{"formula": "near-interface Zn_Si in an a-SiO2/a-InGaZnO4 stack", "case": "z = 2.3 Å into a-SiO2 (z = 0 at interface 1), bonding neighbors: 4 O", "xc": "TASK", "remark": "one site in one model; shallow levels aren't counted; includes a wider rearrangement of the stack", "q(EF = E_VBM), a-InGaZnO4 [e]": 2, "stable charge state at the CBM of amorphous InGaZnO4 [e]": -2}